DFT results

Calculations on the (110) surface plane of Pt2Cu3 in P42/m, tetragonal (8.2 Å film) with HISS yield a calculated E_g of 0.00 eV.
Calculations on a (100) film of Mg4Pt2Ga3 (about 14 Å thick (on the ordered crystal's own axes), with Li for the outermost Mg) with PBEsol yield a calculated E_g of 0.00 eV.
Calculations on the (010) surface plane of TiPtSi2 in Pmn21, orthorhombic (5.6 Å film) with r²SCAN yield a calculated E_g of 0.00 eV.
With LDA, we obtain for the (001) surface plane of ScIrAl2 in Cmcm, orthorhombic (10.5 Å film) a calculated E_g of 0.00 eV.
With HSE06, we obtain for the (11-20) surface of InSnSb in P3m1 (10.7 Å film) a calculated E_g of 0.00 eV.
With r²SCAN, we obtain for Nb2VIr5 in Amm2, orthorhombic a calculated E_g of 0.00 eV.
Calculations on a slab cut parallel to the (0001) plane of Au2In3 (about 13 Å thick, with Pd for the outermost In) with r²SCAN yield a calculated E_g of 0.00 eV.
With PBEsol, we obtain for the (101) surface of VCr4Al in P4/mmm (8.2 Å film) a calculated E_g of 0.00 eV.
Calculations on BaNi2Si in R-3m, rhombohedral with HISS yield a calculated E_g of 0.00 eV.
With HSE06, we obtain for the (110) surface plane of ScNiCu in I4mm, tetragonal (11.3 Å film) a calculated E_g of 0.00 eV.
With r²SCAN50, we obtain for ordered Mg0.2Hg0.8S0.4Se0.6 in Imm2, orthorhombic a calculated E_g of 2.76 eV.
With AM05, we obtain for the (100) surface of Sr2Pt2In in C2/c (9.9 Å film) a calculated E_g of 0.00 eV.
Calculations on the (110) surface plane of ZrAuGa in F-43m, cubic (17.6 Å film) with HSE06 yield a calculated E_g of 0.00 eV.
Calculations on the (110) surface plane of Nb5Mn4Ru in P4/mmm, tetragonal (4.3 Å film) with r²SCAN yield a calculated E_g of 0.00 eV.
With r²SCAN, we obtain for the (110) surface plane of K2MnH6 in Fm-3m, cubic (5.7 Å film) a calculated E_g of 3.61 eV.
With HSE06, we obtain for a 2D sheet of AA-stacked graphite (C) (1 layer) a calculated E_g of 0.00 eV. Experimentally, C (graphene, P6/mmm) has a band gap of 0.0 eV (monolayer).